DFT results

When tetragonal (P42/nmc) HfO2 with La on 3.12% of the cation sites and H on 1.56% of the anion sites (stress-free, one quasi-random Hf31LaO63H cell) is calculated with r²SCAN+rVV10 (remark: the tetragonal cell is distorted, and is tetragonal only on average), the density is 10.379 g/cm^3. When a nitrogen dopant on an oxygen site next to a germanium dopant on a lanthanum site in hexagonal La$_2$O$_3$ (P$\bar{3}$m1) (charge +2, on the O site with 4 La at 2.37 to 2.45 Å) is calculated with DFT-r2SCAN, the O Bader charge (one atom, 4.0 Å from the defect center) is -1.36 e, the O Bader charge (one atom, 4.2 Å from the defect center) is -1.40 e, the La Bader charge (one atom, 4.2 Å from the defect center) is 2.12 e, the La Bader charge (one atom, 4.8 Å from the defect center) is 2.11 e and the La Bader charge (one atom, 5.1 Å from the defect center) is 2.12 e. When O_i in a-Ga-Zn-O (Ga:Zn = 1:1) (at a site where it rests at charge 0 as a peroxide ion, with O bonded to Ga at 1.93 Å, Zn at 2.02 Å, and O bonded to Zn at 1.96 Å, Zn at 1.96 Å) is calculated with DFT-HSE06 (remark: a learned potential made the glass; not checked against measurements, and a related check on crystals missed; a single hole may be bound too weakly; one site in one model; may include the glass's own relaxation), the (0/-1) thermodynamic transition level below the conduction band edge is 1.23 eV, the (-1/-2) thermodynamic transition level below the conduction band edge is 1.62 eV, the (0/-1) thermodynamic transition level above the valence band edge is 1.91 eV and the (-1/-2) thermodynamic transition level above the valence band edge is 1.52 eV. We ran dielectric-dependent r²SCAN hybrid on r²SCAN geometries on substitutional Sb on the As site at the Ga core of the Lomer edge dislocation in GaAs (F$\bar{4}$3m) (Burgers vector 1/2⟨110⟩, line along ⟨110⟩, glide plane (001), core structure: 5/7 ring, one defect per 16.0 Å of line) (remark: the same calculation in r2SCAN missed its lab check in Si; the crystal between the cell's cores is strongly sheared) and found that its dislocation binding energy of the defect with charge 0, positive if attractive is 0.77 eV.